First-principles data

Formula, Functional, Remark, Result
Zn0.1875Cd0.8125Se/Zn0.125Cd0.5Mg0.375S0.625Se0.375 on Zn0.25Cd0.75Se(001), HSE06 + spin-orbit coupling, -, conduction band discontinuity ΔE_c (positive if higher in Zn₀.₁₂₅Cd₀.₅Mg₀.₃₇₅S₀.₆₂₅Se₀.₃₇₅) 0.491 eV; valence band discontinuity ΔE_v (positive if higher in Zn₀.₁₈₇₅Cd₀.₈₁₂₅Se) 0.464 eV; calculated bandgap of Zn₀.₁₈₇₅Cd₀.₈₁₂₅Se 1.49 eV; calculated bandgap of Zn₀.₁₂₅Cd₀.₅Mg₀.₃₇₅S₀.₆₂₅Se₀.₃₇₅ 2.44 eV
"GaAs₀.₆₈₇₅P₀.₂₅Sb₀.₀₆₂₅/MgSSe (Se content 18.75%) interface, pseudomorphic on Ge(110)", HSE06 + spin-orbit coupling, this method failed a lab check: barrier for electrons, conduction band discontinuity ΔE_c (positive if higher in MgS₀.₈₁₂₅Se₀.₁₈₇₅) 0.401 eV
In0.8125Al0.125Ga0.0625As0.5625Sb0.4375/In0.8125Al0.125Ga0.0625Sb on In0.3125Ga0.6875Sb(001), HSE06 + spin-orbit coupling, -, conduction band discontinuity ΔE_c (positive if higher in In₀.₈₁₂₅Al₀.₁₂₅Ga₀.₀₆₂₅Sb) 0.477 eV; valence band discontinuity ΔE_v (positive if higher in In₀.₈₁₂₅Al₀.₁₂₅Ga₀.₀₆₂₅As₀.₅₆₂₅Sb₀.₄₃₇₅) -0.359 eV; calculated bandgap of In₀.₈₁₂₅Al₀.₁₂₅Ga₀.₀₆₂₅As₀.₅₆₂₅Sb₀.₄₃₇₅ 0.228 eV; calculated bandgap of In₀.₈₁₂₅Al₀.₁₂₅Ga₀.₀₆₂₅Sb 0.346 eV
"GaP/In₀.₀₆₂₅Ga₀.₉₃₇₅As₀.₁₈₇₅P₀.₈₁₂₅ interface, pseudomorphic on GaP(001)", HSE06 + spin-orbit coupling, -, conduction band discontinuity ΔE_c (positive if higher in In₀.₀₆₂₅Ga₀.₉₃₇₅As₀.₁₈₇₅P₀.₈₁₂₅) -0.0363 eV; valence band discontinuity ΔE_v (positive if higher in GaP) -0.206 eV; calculated bandgap of GaP 2.22 eV; calculated bandgap of In₀.₀₆₂₅Ga₀.₉₃₇₅As₀.₁₈₇₅P₀.₈₁₂₅ 1.98 eV
In0.5625Al0.4375As/In0.6875Ga0.3125As on InP(001), HSE06 + spin-orbit coupling, -, conduction band discontinuity ΔE_c (positive if higher in In₀.₆₈₇₅Ga₀.₃₁₂₅As) -0.548 eV; valence band discontinuity ΔE_v (positive if higher in In₀.₅₆₂₅Al₀.₄₃₇₅As) -0.268 eV; calculated bandgap of In₀.₅₆₂₅Al₀.₄₃₇₅As 1.29 eV; calculated bandgap of In₀.₆₈₇₅Ga₀.₃₁₂₅As 0.477 eV
"InAsP (P content 37.5%)/InP interface, pseudomorphic on InP(001)", HSE06 + spin-orbit coupling, -, conduction band discontinuity ΔE_c (positive if higher in InP) 0.294 eV; valence band discontinuity ΔE_v (positive if higher in InAs₀.₆₂₅P₀.₃₇₅) 0.394 eV; calculated bandgap of InAs₀.₆₂₅P₀.₃₇₅ 0.697 eV; calculated bandgap of InP 1.38 eV
"MgS/ZnCdS (Zn content 43.75%) interface, pseudomorphic on GaAs(001)", HSE06 + spin-orbit coupling, -, conduction band discontinuity ΔE_c (positive if higher in Zn₀.₄₃₇₅Cd₀.₅₆₂₅S) -1.12 eV; valence band discontinuity ΔE_v (positive if higher in MgS) -0.909 eV; calculated bandgap of MgS 4.53 eV; calculated bandgap of Zn₀.₄₃₇₅Cd₀.₅₆₂₅S 2.51 eV
Sr0.5Pb0.5ZrO3/SrSnO3 on PrScO3(001), a dielectric-dependent hybrid + spin-orbit coupling, this method failed a lab check: barrier for electrons, conduction band discontinuity ΔE_c (positive if higher in SrSnO₃) -1.33 eV
GaAs0.625P0.375/Al0.25Ga0.75As0.375P0.625 on GaAs(001), HSE06 + spin-orbit coupling, -, conduction band discontinuity ΔE_c (positive if higher in Al₀.₂₅Ga₀.₇₅As₀.₃₇₅P₀.₆₂₅) -0.0398 eV; valence band discontinuity ΔE_v (positive if higher in GaAs₀.₆₂₅P₀.₃₇₅) 0.210 eV; calculated bandgap of GaAs₀.₆₂₅P₀.₃₇₅ 1.61 eV; calculated bandgap of Al₀.₂₅Ga₀.₇₅As₀.₃₇₅P₀.₆₂₅ 1.78 eV
"β-(In₀.₁₂₅Ga₀.₈₇₅)₂O₃/β-Al₀.₇₅In₀.₂₅GaO₃ interface, pseudomorphic on β-Ga₂O₃(010)", a dielectric-dependent hybrid + spin-orbit coupling, -, conduction band discontinuity ΔE_c (positive if higher in β-Al₀.₇₅In₀.₂₅GaO₃) 0.732 eV; calculated bandgap of β-(In0.125Ga0.875)2O3 4.85 eV; calculated bandgap of β-Al₀.₇₅In₀.₂₅GaO₃ 5.54 eV
"MgSe/CdSe interface, pseudomorphic on CdS₀.₃₇₅Se₀.₆₂₅(001)", HSE06 + spin-orbit coupling, -, conduction band discontinuity ΔE_c (positive if higher in CdSe) -1.28 eV; valence band discontinuity ΔE_v (positive if higher in MgSe) -0.804 eV; calculated bandgap of MgSe 3.44 eV; calculated bandgap of CdSe 1.36 eV
Zn0.625Cd0.375S0.5625Se0.4375/AlAs0.6875P0.3125 on Ge(110), HSE06 + spin-orbit coupling, this method failed a lab check: barrier for electrons, conduction band discontinuity ΔE_c (positive if higher in AlAs₀.₆₈₇₅P₀.₃₁₂₅) 0.379 eV
In0.875Ga0.125As/In0.8125Al0.0625Ga0.125As0.4375Sb0.5625 on AlSb(001), HSE06 + spin-orbit coupling, -, conduction band discontinuity ΔE_c (positive if higher in In₀.₈₁₂₅Al₀.₀₆₂₅Ga₀.₁₂₅As₀.₄₃₇₅Sb₀.₅₆₂₅) 0.401 eV; valence band discontinuity ΔE_v (positive if higher in In₀.₈₇₅Ga₀.₁₂₅As) -0.330 eV; calculated bandgap of In₀.₈₇₅Ga₀.₁₂₅As 0.119 eV; calculated bandgap of In₀.₈₁₂₅Al₀.₀₆₂₅Ga₀.₁₂₅As₀.₄₃₇₅Sb₀.₅₆₂₅ 0.190 eV
ZnO/Mg0.125Cd0.1875Zn0.6875O on ZnO(10−10), HSE06 + spin-orbit coupling, -, conduction band discontinuity ΔE_c (positive if higher in Mg₀.₁₂₅Cd₀.₁₈₇₅Zn₀.₆₈₇₅O) -0.236 eV; calculated bandgap of ZnO 2.47 eV; calculated bandgap of Mg₀.₁₂₅Cd₀.₁₈₇₅Zn₀.₆₈₇₅O 2.29 eV
"InAlP (In content 68.75%)/GaAsSb (Sb content 18.75%) interface, pseudomorphic on GaAs(001)", HSE06 + spin-orbit coupling, -, conduction band discontinuity ΔE_c (positive if higher in GaAs₀.₈₁₂₅Sb₀.₁₈₇₅) -0.297 eV; valence band discontinuity ΔE_v (positive if higher in In₀.₆₈₇₅Al₀.₃₁₂₅P) -0.850 eV; calculated bandgap of In₀.₆₈₇₅Al₀.₃₁₂₅P 2.14 eV; calculated bandgap of GaAs₀.₈₁₂₅Sb₀.₁₈₇₅ 0.989 eV
"InGaP (In content 62.5%)/AlPSb (Sb content 62.5%) interface, pseudomorphic on InP(001)", HSE06 + spin-orbit coupling, -, conduction band discontinuity ΔE_c (positive if higher in AlP₀.₃₇₅Sb₀.₆₂₅) 0.377 eV; valence band discontinuity ΔE_v (positive if higher in In₀.₆₂₅Ga₀.₃₇₅P) -0.328 eV; calculated bandgap of In₀.₆₂₅Ga₀.₃₇₅P 1.33 eV; calculated bandgap of AlP₀.₃₇₅Sb₀.₆₂₅ 1.38 eV
"InGaAs (In content 87.5%)/In₀.₈₁₂₅Al₀.₁₈₇₅As₀.₃₁₂₅P₀.₆₈₇₅ interface, pseudomorphic on InP(001)", HSE06 + spin-orbit coupling, -, conduction band discontinuity ΔE_c (positive if higher in In₀.₈₁₂₅Al₀.₁₈₇₅As₀.₃₁₂₅P₀.₆₈₇₅) 0.559 eV; valence band discontinuity ΔE_v (positive if higher in In₀.₈₇₅Ga₀.₁₂₅As) 0.484 eV; calculated bandgap of In₀.₈₇₅Ga₀.₁₂₅As 0.369 eV; calculated bandgap of In₀.₈₁₂₅Al₀.₁₈₇₅As₀.₃₁₂₅P₀.₆₈₇₅ 1.41 eV
"Ge/SiGe (Ge content 96.875%) interface, pseudomorphic on Si₀.₂₅Ge₀.₇₅(001)", HSE06 + spin-orbit coupling, -, conduction band discontinuity ΔE_c (positive if higher in Si₀.₀₃₁₂₅Ge₀.₉₆₈₇₅) 0.00588 eV; valence band discontinuity ΔE_v (positive if higher in Ge) 0.0295 eV; calculated bandgap of Ge 0.704 eV; calculated bandgap of Si₀.₀₃₁₂₅Ge₀.₉₆₈₇₅ 0.739 eV
"GaSb/In₀.₃₇₅Al₀.₆₂₅As₀.₈₁₂₅Sb₀.₁₈₇₅ interface, pseudomorphic on GaSb(001)", HSE06 + spin-orbit coupling, -, conduction band discontinuity ΔE_c (positive if higher in In₀.₃₇₅Al₀.₆₂₅As₀.₈₁₂₅Sb₀.₁₈₇₅) -0.151 eV; valence band discontinuity ΔE_v (positive if higher in GaSb) 0.588 eV; calculated bandgap of GaSb 0.589 eV; calculated bandgap of In₀.₃₇₅Al₀.₆₂₅As₀.₈₁₂₅Sb₀.₁₈₇₅ 1.03 eV
"Na₀.₅Ag₀.₅NbO₃/KNbO₃ interface, pseudomorphic on SrTiO₃(001)", a dielectric-dependent hybrid + spin-orbit coupling, this method failed a lab check: barrier for electrons, conduction band discontinuity ΔE_c (positive if higher in KNbO₃) -0.229 eV
"AlAs₀.₃₇₅P₀.₃₇₅Sb₀.₂₅/GaPSb (Sb content 75%) interface, pseudomorphic on InP(001)", HSE06 + spin-orbit coupling, -, conduction band discontinuity ΔE_c (positive if higher in GaP₀.₂₅Sb₀.₇₅) 0.277 eV; valence band discontinuity ΔE_v (positive if higher in AlAs₀.₃₇₅P₀.₃₇₅Sb₀.₂₅) -0.751 eV; calculated bandgap of AlAs₀.₃₇₅P₀.₃₇₅Sb₀.₂₅ 1.33 eV; calculated bandgap of GaP₀.₂₅Sb₀.₇₅ 0.858 eV
In0.1875Ga0.8125Sb/In0.125Al0.25Ga0.625As0.25Sb0.75 on InAs(001), HSE06 + spin-orbit coupling, -, conduction band discontinuity ΔE_c (positive if higher in In₀.₁₂₅Al₀.₂₅Ga₀.₆₂₅As₀.₂₅Sb₀.₇₅) -0.00975 eV; valence band discontinuity ΔE_v (positive if higher in In₀.₁₈₇₅Ga₀.₈₁₂₅Sb) 0.280 eV; calculated bandgap of In₀.₁₈₇₅Ga₀.₈₁₂₅Sb 0.439 eV; calculated bandgap of In₀.₁₂₅Al₀.₂₅Ga₀.₆₂₅As₀.₂₅Sb₀.₇₅ 0.709 eV
In0.1875Ga0.8125Sb/In0.375Al0.625Sb on In0.25Al0.75Sb(001), HSE06 + spin-orbit coupling, -, conduction band discontinuity ΔE_c (positive if higher in In₀.₃₇₅Al₀.₆₂₅Sb) 0.722 eV; valence band discontinuity ΔE_v (positive if higher in In₀.₁₈₇₅Ga₀.₈₁₂₅Sb) 0.295 eV; calculated bandgap of In₀.₁₈₇₅Ga₀.₈₁₂₅Sb 0.232 eV; calculated bandgap of In₀.₃₇₅Al₀.₆₂₅Sb 1.25 eV
"ZnCdS (Zn content 18.75%)/InAlAs (In content 18.75%) interface, pseudomorphic on InP(110)", HSE06 + spin-orbit coupling, this method failed a lab check: barrier for electrons, conduction band discontinuity ΔE_c (positive if higher in In₀.₁₈₇₅Al₀.₈₁₂₅As) 0.841 eV